Calculated properties

HSE06@PBE run on cubic Li3Sb, -0.8% isotropic strain within the (001) plane finished: theoretical Eg = 1.17 eV; vs experiment: unstrained Li3Sb (β, Fm-3m): band gap 1.25 eV
GGA-PBEsol run on CsCl-type YZn (remark: doubtful) finished: resistivity ρ at 300 K = 64.9 uOhm cm; vs experiment: resistivity 30 μΩ cm (β' (ordered beta-brass type), single crystal, 298 K, approximate value)
GGA-PBEsol run on IrMoPtW (Pmm2) finished: theoretical Eg = 0.00 eV
SCAN run on Al2As3In (I-4m2) finished: electron band mass = 0.09 m₀
r²SCAN run on cubic CdS (F-43m), pressurized to 8 GPa finished: theoretical Eg = 1.74 eV; vs experiment: CdS (sphalerite, F-43m) at ambient pressure: band gap 2.42 eV (298 K)
DFT-LDA run on CsK3H4 (Pm-3m) finished: orientationally averaged effective hole mass (harmonic average) = 0.664 m₀, Voigt–Reuss–Hill shear modulus = 10.52 GPa, E_Hill = 25.84 GPa, highest Γ-point phonon frequency of the simulation cell = 772.4 cm-1, ΔE_mix vs. Fm-3m KH and Fm-3m CsH = 39.57 meV/atom, isotropic Poisson ratio (VRH) = 0.228
GGA-PBEsol run on geikielite (MgO3Ti) finished: cell length a = 5.050 Å, lattice constant c = 13.85 Å, crystal density = 3.913 g/cm3, average distance from each atom to its closest neighbor = 1.901 Å, minimum first-shell coordination distance d_min of Ti = 1.865 Å, maximum first-shell bond length around titanium = 2.095 Å; vs experiment: a = 5.054, c = 13.905 Å (geikielite, powder, 298 K, after cooling from 890 C, X-ray diffraction), density 3.976 g/cm³ (geikielite, single crystal, natural mineral, may contain a little Fe, specific gravity)
GGA-PBEsol run on AlGaSb2 (R-3m) finished: Debye characteristic temperature from elastic data = 202.2 K